Calculated properties

formula  space group  case  functional  remark  result
the reaction CH2C(CH)CH2* → CH2C(C)CH2* + H* on Al-terminated Ni2Al3(10-11)  -  -  r2SCAN+rVV10//rev-vdW-DF2  not checked against measurements  ΔE_r (each adsorbed species calculated separately) 0.07 eV
α-cristobalite SiO₂(101) surface with 4.9 single silanol groups per nm²  -  F atom (in a molecule with no bond to the surface; bonded to C; one of 6 alike) of intact adsorbed hexafluoroacetylacetone (enol), adsorbed at an areal density of 0.61/nm²  HSE06 ΔSCF on r2SCAN+rVV10 geometries  not checked against measurements  core-level F 1s binding-energy shift relative to F bonded to C in gaseous Hhfac, a mean over 6 such atoms 0.02 eV
aqueous conversion of [CeF3(H2O)4] (pentagonal bipyramidal, doublet) to [CeF3(H2O)3] (octahedral, doublet)  -  reaction balanced with liquid water  ωB97M-V/SMD//B3LYP-D4 with 12 explicit outer waters and a learned potential's vibrations  not checked against measurements; unsure by about 10 kJ/mol  ΔG°(25 °C) 18.0 kJ/mol
gallium(III) arsenide  F4̄3m, No. 216  Ge_As at the Ga core of the 90° Shockley partial dislocation, Burgers vector 1/6⟨112⟩, line along ⟨110⟩, glide plane (111), core structure: glide set, with the double-period reconstruction, one defect per 16.0 Å of line  HSE06 on r2SCAN geometries  the same calculation in r2SCAN missed its lab check in Si; includes the potential of a charged line, which depends on the cell  E_b to the dislocation (E_b > 0 attractive), E_F at midgap, q_core = +1, q_bulk = -1 0.27 eV; segregation energy to the dislocation for charge state -1, sign chosen so that positive means attraction 0.10 eV
β-phase Si₃N₄ (0001) surface functionalized with NH₂ at 6.0 groups/nm² and NH at 6.0 groups/nm²  -  etch step (*N)2(*NH)Si(OH) + H2O(g) + NH3(g) → (*N)(*NH)Si(OH)2 + *NH + NH3(g) (H2O breaking the Si-N back bond (to *N), with NH3 as the proton's relay), A_cell = 1.50 nm²  HSE06-D3(BJ)//r2SCAN+rVV10 with a CCSD(T) cluster correction  r2SCAN+rVV10 missed its lab check on barriers  activation energy from the adsorbed state 2.47 eV; TS energy relative to isolated reactants 1.62 eV; reverse barrier height measured from the adsorbed product state 0.91 eV; ΔE_overall (maximum of later-state minus earlier-state energy, incl. desorption) 2.47 eV
diniobium nitride  P3̄1m, No. 162  Zr on the Nb site, rich limits from the elemental reference phases or the onset of spontaneous vacancy formation, neglecting secondary compound phases  r2SCAN  not checked against measurements  heat of solution of bulk zirconium at the Nb-rich limit -0.57 eV; heat of solution of bulk zirconium at the N-rich limit -2.15 eV
Si₃N₄/Si(001) stack  -  Si atom (bonded to 4 N at 1.72 Å; 2.3 Å from the defect's centre; 1.0 Å into the amorphous Si3N4 from the interface) at interstitial H (charge 0; spin moment 1 μB; 0.3 Å into the Si from the interface) in a stack  r2SCAN ΔSCF on HSE06 geometries  atoms' shifts narrowly missed their lab check; one small model of the interface; the mean of any spin-split line; the H stays a proton, with its electrons on the stack's own atoms; the frozen core made Si's shifts 12% too large in test molecules  Si 2p chemical shift relative to the same atom in the absence of the defect 0.01 eV
amorphous In-Ga-Zn-O (In:Ga:Zn = 1:2:1)  -  O atom (bonded to 3 Ga; 3.76 Å from the defect) at interstitial H (charge -1; as a hydroxyl; nearest metals In at 2.7 Å, In at 2.9 Å, Ga at 3.1 Å, Ga at 3.2 Å and In at 3.2 Å)  HSE06 on r2SCAN geometries  such values missed their lab check; a learned potential made the glass; metals trap two of the electrons, and in HSE06 such forms are almost never as stable as charge +1; includes a lasting rearrangement of the glass  electric quadrupole coupling constant C_Q of the O-17 nucleus 5.12 MHz
cluster of 6 Bi atoms on the bare MgO(100) surface  -  lowest-energy 3D or upright configuration  r2SCAN+rVV10  -  shortest Bi-Bi internuclear distance in the cluster 3.00 angstrom; nearest-neighbour distance to surface O 3.20 angstrom; cluster charge by Bader (QTAIM) partitioning -0.06 e; cluster-projected net spin moment, Hirshfeld scheme 0.0 Bohr magnetons; binding energy of the cluster to the surface, relative to the free cluster in the same frozen geometry (positive if bound) 1.16 eV
clean tetragonal W₂N(001) with the β-Mo₂N structure  -  ordered monolayer of the carboxylic acid C5H10O2 (R-COOH → RCOO* + ½ H2, R = butyl), 3.64 molecules per square nanometre, with 2 in the computational cell  rev-vdW-DF2  not checked against measurements; the uncoated surface has a lower, rebuilt form  grafting energy per molecule from the vapour onto the ungrafted surface (favourable when negative) -3.14 eV; area-normalised energy of reaction between the uncoated substrate and the vapour (negative when exothermic) -11.4 eV/nm²
α-aluminum oxide  -  Y on the Al site adjacent to F on the O site, charge 0, spin 1/2, about C1 symmetry, nucleus: Y with 6 O at 2.08 to 2.97 Å and 1 F at 2.12 Å, part of the defect and with the most spin  HSE06  hardly checked against measurements for such a metal; this charge is never the stable one; the orbital term is left out, and may be large; the isotropic part lacks core polarization  smallest-magnitude principal value of the ⁸⁹Y hyperfine tensor -41.2 MHz; ⁸⁹Y hyperfine A-tensor eigenvalue of second-largest magnitude -48.7 MHz; largest-magnitude principal component of A(⁸⁹Y) -64.3 MHz
step in which adsorbed CH₂C(O)CHC(CH)O and adsorbed O react to give adsorbed CHC(O)CHC(CH)O and adsorbed OH on Ir(100)  -  -  r2SCAN+rVV10//rev-vdW-DF2  the same calculation in rev-vdW-DF2 missed its lab check  barrier height from the separately adsorbed reactants 1.25 eV
amorphous In-Ga-Zn-O (In:Ga:Zn = 1:3:6)  -  O atom (bonded to 2 Ga and 1 Zn; 2.66 Å from the defect) at interstitial H (charge -1; as a hydroxyl; nearest metals Ga at 2.5 Å, Zn at 2.7 Å, Ga at 2.8 Å, Zn at 2.9 Å and In at 2.9 Å)  r2SCAN  such values missed their lab check; a learned potential made the glass; metals trap two of the electrons, and in HSE06 such forms are almost never as stable as charge +1; includes a lasting rearrangement of the glass  electric quadrupole coupling constant C_Q of the O-17 nucleus 6.52 MHz; EFG tensor asymmetry 0.32
amorphous In-Ga-Zn-O (In:Ga:Zn = 5:1:6)  -  O atom (bonded to 2 In and 2 Zn at 2.04 to 2.24 Å), defect-free quenched configuration #5  LAK on r2SCAN geometries  such values missed their lab check; a learned potential made the glass  electric quadrupole coupling constant C_Q of the O-17 nucleus -2.15 MHz
bare monoclinic-phase HfO₂ (001) substrate  -  intact adsorbed Mo(CO)6, adsorbed at an areal density of 0.95/nm²  r2SCAN on r2SCAN+rVV10 geometries  the surface is metastable, as it has a lower form; a bond of the surface opens  ΔE_vac relative to the adsorbate-free surface 0.44 eV
silicon (100) surface (2×1) whose dimers each carry one hydrogen atom and one NH₂ group, with all the groups on the same side of the row  -  Si atom (in H2ISi; bonded to 2 H and I, and to N of the surface) of reacted SiH2I2 (split into H2ISi (on N) and I (with no bond to the surface)), adsorbed at an areal density of 0.85/nm²  PBEsol ΔSCF on r2SCAN+rVV10 geometries  its lab check passed, but had no case like this; other products may be lower  binding energy E_b of the silicon 2p3/2 level with respect to the vacuum level of the surface without adsorbates (calibrated to one measured line) 106.19 eV; Si 2p3/2 binding energy shift relative to the substrate peak 2.80 eV